Calculations on Ga3N2P (space group P3m1) (biaxially strained by -3% in the (0001) plane) with DFT-PBE yield a density of states within about 0.4 eV of the Fermi level of 0.085 states/eV per atom, an energy relative to the unstrained cell of 22.78 meV/atom and a mean in-plane stress, positive in tension of -8.300 GPa.

Calculations on TiWN2 (space group P-6) with MS2 yield a density of states within about 0.4 eV of the Fermi level of 0.152 states/eV per atom.

Calculations on MnFePtNi (space group Pmm2) (-1.5% biaxial strain in the (001) plane) with DFT (LDA) yield a density of states within about 0.4 eV of the Fermi level of 1.081 states/eV per atom and a largest spin moment on one atom of 3.274 μB.

Calculations on Co2RhNiP2 (space group P-62m) (at 5 GPa) with vdW-DF-cx (remark: doubtful) yield a density of states within about 0.4 eV of the Fermi level of 0.805 states/eV per atom and a spin polarisation near the Fermi level of -14.01 %.

Calculations on Na2NiCl4 (space group I4_1/amd) (biaxially strained by +3% in the (001) plane) with DFT-PBEsol (remark: doubtful: the average over energy may be far from the value at the Fermi level itself, and can even change the other way) yield a density of states within about 0.4 eV of the Fermi level of 0.493 states/eV per atom.

Calculations on ZrCo6Ge3Si3 (space group P-6m2) with PW91 yield a density of states within about 0.4 eV of the Fermi level of 0.664 states/eV per atom.

With r²SCAN+rVV10, we obtain for Ru2CoPdSi8 (space group P2/m) a density of states within about 0.4 eV of the Fermi level of 0.378 states/eV per atom.

Calculations on Mn3NiCu2Al6 (space group P2/m) with DFT-PBEsol yield a density of states within about 0.4 eV of the Fermi level of 0.470 states/eV per atom, a spin polarisation near the Fermi level of -15.32 % and a largest spin moment on one atom of 2.131 μB.

With DFT (LDA), we obtain for CoAu6Si (space group P4/mmm) (lattice parameters set to CoPd6Si values) a density of states within about 0.4 eV of the Fermi level of 0.657 states/eV per atom and a largest spin moment on one atom of 0.711 μB.

With DFT (r2SCAN), we obtain for Nb5C6 (space group P6_3/mcm) (shear strain of +3.6% between the [11-20] and [0001] directions) a density of states within about 0.4 eV of the Fermi level of 0.314 states/eV per atom, an energy relative to the unstrained cell of 6.336 meV/atom and a shear stress of 4.662 GPa.

With DFT-PBE, we obtain for RuCoIr2Si8 (space group P2/m) (on the lattice of RuCoNi2Si8) a density of states within about 0.4 eV of the Fermi level of 0.351 states/eV per atom.

With rev-vdW-DF2, we obtain for MgCuO2 (space group P4mm) (P = 4 GPa) (remark: doubtful) a density of states within about 0.4 eV of the Fermi level of 0.223 states/eV per atom.

With DFT-PBE, we obtain for FeGa2Te4 (space group P-42m) (biaxially strained by -1% in the (001) plane) a density of states within about 0.4 eV of the Fermi level of 0.395 states/eV per atom, a largest spin moment on one atom of 3.050 μB, an energy relative to the unstrained cell of 1.098 meV/atom and a mean in-plane stress, positive in tension of -0.530 GPa.

With WC, we obtain for Ti3C2Si MAX phase a density of states within about 0.4 eV of the Fermi level of 0.313 states/eV per atom.

With PBE+D3(BJ), we obtain for Mo3SnS8 (space group Pmm2) (+2.4% equibiaxial strain in (010), other strain components zero) (remark: doubtful: the average over energy may be far from the value at the Fermi level itself, and can even change the other way) a density of states within about 0.4 eV of the Fermi level of 0.223 states/eV per atom.

With DFT (r2SCAN), we obtain for K3W4N12 (space group Im-3m) (P = 8 GPa) a density of states within about 0.4 eV of the Fermi level of 0.670 states/eV per atom.

With DFT (r2SCAN), we obtain for Zr5HfN6 (space group Pmmm) a density of states within about 0.4 eV of the Fermi level of 0.300 states/eV per atom.

With DFT-PBEsol, we obtain for NbP2O6 (space group Pbca) a density of states within about 0.4 eV of the Fermi level of 0.297 states/eV per atom.

With DFT (LDA), we obtain for Cu6Sn5 (space group C2/c) (biaxially strained by +1% in the (001) plane) a density of states within about 0.4 eV of the Fermi level of 0.334 states/eV per atom.

With rev-vdW-DF2, we obtain for tungsten disulfide (space group Pa-3) (P = 3 GPa) a density of states within about 0.4 eV of the Fermi level of 1.014 states/eV per atom and an enthalpy relative to the R3m structure of 644.0 meV/atom.

With PBE+D3(BJ), we obtain for TaTi2SnSe8 (space group P2/m) (shear strain of +1.12% between the [100] and [010] directions) a density of states within about 0.4 eV of the Fermi level of 0.368 states/eV per atom, an energy relative to the unstrained cell of 0.346 meV/atom and a shear stress of 0.437 GPa.

Calculations on bismuth-II with DFT-PBE yield a density of states within about 0.4 eV of the Fermi level of 0.539 states/eV per atom.

Calculations on Si3Sb4 (space group P6_3/m) with TPSS (remark: doubtful) yield a density of states within about 0.4 eV of the Fermi level of 0.268 states/eV per atom.

Calculations on TaPBr (space group P-3m1) with PBE+D3(BJ) yield a density of states within about 0.4 eV of the Fermi level of 0.432 states/eV per atom.